ScBN₂ (C2/m, no. 12) / PET-OMat-S (machine-learned potential) / average volume per atom 9 Å³ per atom
In6Al4As8SbP (P1) / LDA (remark: doubtful: the gap is so narrow that the bands may be inverted) / hole effective mass (harmonic mean over directions) 0.069 m₀
Na3BN2 (P21/c), Hg substituting for B, 1 in 4 / MACE-MPA-0 (machine-learned potential) / substitution energy E_sub 5.0 eV
Pb₄GeSeTe₄ (R3m, no. 160), (112̄0) facet, slab thickness = 6.6 Å / PET-OMat-S (machine-learned potential) / specific surface energy 0.3 J/m^2
LaIrSi3 (I4mm) / PBE / theoretical E_gap 0.0 eV [experiment: band gap 0 eV (a metal, no gap)]
cadmium zinc telluride CdZnTe₂ (R3m, no. 160), (112̄0) facet, slab thickness = 6.8 Å / PBE / ionization energy 5.3 eV
β-Ag2Te (P21/c), neutral Ag vacancy (8-fold site), 24-atom cell / r²SCAN / D(E) averaged from about 0.4 eV below to about 0.4 eV above EF 0.298 states/eV per atom
InGaSeTe (R3m), sheet, 3 layers / PBE+D3(BJ) / energy of cleavage 0.3 J/m^2
Ga₂CS (Cm, no. 8), Zn_Ga (3-fold site), at a (101̄0) biaxial strain of +3.6% (ordered structure's axes), site fraction 1/16 / PBEsol (remark: doubtful) / net μ_spin per cell 0.259 Bohr magnetons / largest local magnetic moment (spin contribution) 0.023 Bohr magnetons
In₅Al₃P₂Sb₆ (Pm, no. 6) / optB88-vdW / theoretical E_gap 0.0 eV
PbAl2HfO6 (P-3m1), (11-20) surface, 3.5 Å film / HSE06 / theoretical min. direct gap 3.799 eV
CrOBr (chromium oxybromide) (Pmmn, no. 59), sheet, number of layers: 2 / LDA / largest local magnetic moment (spin contribution) 2.397 Bohr magnetons
Sc2InN3 (Immm), (001) surface, 19.2 Å film / LDA (remark: doubtful: it includes the strain energy of another functional's geometry) / specific surface energy 3.0 J/m^2
SnSiO₄ (C222₁, no. 20), neutral V_O (site 2 of 2), relative to the pure elements, supercell of 24 atoms / r2SCAN+D3(BJ)-ATM / formation enthalpy 3.7 eV
MgNiCr2O8 (C2/m) / PBE+U / CBM effective mass 2.06 m₀
RuCo₃Ni₂ intermetallic (P3m1, no. 156) / PBEsol / magnetization M 0.9 μB/atom